{"formula": "hexagonal gadolinium oxide", "sg": "P-3m1", "case": "(0001) face, 11.7 Å thick film", "xc": "PBEsol", "ionization potential [eV]": 5.85}
{"formula": "diamond (carbon)", "case": "(111) face, 4.1 Å layer with hydrogen surface passivation", "xc": "HSE03", "ionization potential [eV]": 4.57}
{"formula": "Ge4S2SeTe", "sg": "Cm", "case": "(010) surface, 7.9 Å film", "xc": "PBEsol", "ionization potential [eV]": 4.85}
{"formula": "α-NaFeO2-type SrHfN2", "sg": "R-3m", "case": "(11-20) surface, 9.9 Å film", "xc": "PW91", "ionization potential [eV]": 2.63}